Computed values

formula, symmetry, theory, formation energy per atom [eV atom⁻¹]
Ti2Co2Ag intermetallic, Immm, r2SCAN+rVV10, 0.0